DFT results

formula, symmetry, method, result
(0001)-oriented NSc2 surface, P-3m1, DFT-r2SCAN, work function 3.70 eV
Al3Ta2, C2/m, DFT-r2SCAN, energy of the cheapest swap of two unlike atoms 0.79 eV